Simulation summary

Formula	Symmetry	Theory	abs. cross section per particle volume (small sphere in water, 400–700 nm) [μm²/μm³]	abs. cross section per particle volume (small sphere in water, 700–1350 nm) [μm²/μm³]
rhombohedral Sc4Pd2CuAu	#166	DFT (r2SCAN)	29	7.3